| formula | space group | functional | compression modulus [GPa] |
|---|---|---|---|
| orthorhombic Al₆Ir₅ | #71 | r2SCAN meta-GGA | 215 |
| tetragonal MnAg₃S₄ | #121 | r2SCAN meta-GGA | 62 |
| monoclinic SnGa₃Pt₂Ba₂ | #8 | r2SCAN meta-GGA | 61 |
| tetragonal InRh₂La | #123 | r2SCAN meta-GGA | 120 |
| C24H20Cd2Cl2N12O2 | P-1 | r²SCAN+rVV10 | 11 |
| hexagonal Ta₄AlS₈ | #194 | r2SCAN meta-GGA | 95 |
| Ba3Mn2HfO9 | P63/mmc | r²SCAN+U | 147 |
| orthorhombic Ni₂Zr | #63 | r2SCAN meta-GGA | 175 |
| PtSnSe | P213 | r2SCAN meta-GGA | 116 |
| YRhIr2B2 | Cmmm | r2SCAN meta-GGA | 249 |
| orthorhombic PtPu | #63 | r2SCAN meta-GGA | 102 |
| CaP3O9 | C2221 | r2SCAN meta-GGA | 52 |
| cubic Zn₂Mo₃N | #213 | r2SCAN meta-GGA | 242 |
| monoclinic C₇H₁₂O₂ | #4 | r²SCAN+rVV10 | 12 |
| cubic V₄GaTe₄Se₄ | #216 | r2SCAN meta-GGA | 52 |
| monoclinic ReNa₅O₆ | #12 | r2SCAN meta-GGA | 65 |